Calculated properties

free-standing monolayer phosphorene / dielectric-dependent range-separated hybrid r2SCAN (remark: such values missed their lab check) / valence band edge position relative to vacuum: -5.76 eV
am-InGaZnO4, O atom (bonded to 1 In and 2 Zn; 2.83 Å from the defect) at an O vacancy holding one H (charge -1; as H on metal; the missing O was bonded to 3 In and 1 Ga; nearest metals Ga at 2.0 Å, Ga at 2.2 Å, In at 2.3 Å, In at 2.3 Å and In at 2.9 Å) / LAK on r2SCAN geometries (remark: such values missed their lab check; a learned potential made the glass; metals trap two of the electrons, and in HSE06 such forms are almost never as stable as charge +1; includes a lasting rearrangement of the glass; the sign means little, as η is near 1) / ¹⁷O quadrupolar coupling constant C_Q: -3.65 MHz
tetragonal CuAl2 in I4/mcm, No. 140, Al self-interstitial (Al_i), in an interstitial hole (non-split), lowest formation energy among the sites found / RPBE + dilute-defect thermodynamics (remark: not checked against measurements) / effective defect formation energy E_f,eff from the local Arrhenius slope of concentration at 300 °C, stoichiometric compound: 1.82 eV / effective formation energy at 300 °C with 0.2 at.% excess Al: 1.63 eV / effective formation energy at 300 °C with 0.2 at.% excess Cu: 2.01 eV
SiH2Cl2 adsorbed on Si(111), with one CH3 on each top Si atom, coverage 0.87 per nm², intact / r2SCAN+rVV10 / surface distortion energy: 0.00 eV / E(adsorbate in adsorbed geometry) − E(relaxed free adsorbate): 0.00 eV / interaction energy between the deformed adsorbate and the deformed surface: -0.27 eV / nonlocal correlation contribution to the adsorption energy (dispersion): -0.18 eV / ΔZPVE upon adsorption: 0.01 eV / highest harmonic ν̃ of the adsorbate: 2278 cm⁻¹
low quartz (SiO2), Cd on the Si site (Cd_Si), net spin moment: 4 μB for charge +2, 3 μB for charge +1, metastable defect configuration for charge +1 / r²SCAN (remark: the same atoms are lower as another defect; the spin is unsure; one charge would lose its carrier to a band; such values missed their lab check) / effective phonon frequency ħΩ for charge state +2 in the +2/+1 configuration coordinate diagram: 20 meV / relaxation energy in charge state +1, from the equilibrium geometry of charge state +2: 0.66 eV / dimensionless Huang–Rhys coupling constant S for the defect relaxing in charge state +1 from its charge +2 geometry: 18 / effective phonon frequency ħΩ for charge state +1 in the +2/+1 configuration coordinate diagram: 22 meV / spectral width of the emission at T = 0 K (e⁻ capture, initial q = +2): 0.51 eV
gas-phase reaction HiPr-amd → CH3CH(CH3)NHC(CH3)N + CH3CHCH3, HiPr-amd: N,N'-diisopropylacetamidine / optB88-vdW//PBE0-D3(BJ) (remark: not checked against measurements) / ΔrH(298 K): 307.5 kJ/mol
gas-phase ion-pair formation e⁻ + SnCl4(py) → SnCl4⁻ + pyridine⁺ + e⁻, py: pyridine / r2SCAN-D4//ωB97X-D3(BJ) (remark: not checked against measurements) / 0 K thermochemical limit for the reaction: 6.94 eV
amorphous Si3N4 with 4.3 NH2 and 4.3 NH per nm², reaction Ru(tmm)(CO)3 → Ru(tmm)(CO)2* + CO (Ru(tmm)(CO)3 = tricarbonyl(trimethylenemethane)ruthenium) at a full inhibitor layer of CF3COOH (bound by CF3COOH + NH2* → C2O2F3* + NH3; 3.4 per nm²), less one molecule per cell,, 1.16 nm² cell, gas at 10 Pa / transition-state theory on ωB97M-V//r2SCAN+rVV10 (remark: not checked against measurements; an unconfirmed saddle; its edge-sharing tetrahedra may be unusually reactive; one patch of a glass that a learned potential made; the slab has a lower form; with estimated vibrations) / Arrhenius activation energy at 250 °C, relative to the adsorbed state: 1.67 eV / log10 of the surface reaction rate constant relative to the adsorbed state, k in s⁻¹, T = 250 °C: -2.6 / log10 kr (reverse reaction, kr in s⁻¹) at 250 °C: 6.2 / log10 of the reaction probability per impingement at T = 250 °C: -13.7